Computed values

We ran hybrid DFT (HSE06) on Cs2PbSeSO8 (R3m, no. 160) (remark: doubtful: it includes the strain energy of another functional's geometry) and found that its mixing enthalpy with respect to R-3m Cs2PbSe2O8 and R-3m Cs2PbS2O8 is 3.205 meV atom⁻¹.